DFT results

Within BLYP, FeBi2SnO6 (Cm) (remark: not the ground state) is found to have a density of states within about 0.2 eV of the Fermi level of 0.178 states/eV per atom, a spin polarisation near the Fermi level of -78.78 % and a largest spin moment on one atom of 3.558 μB.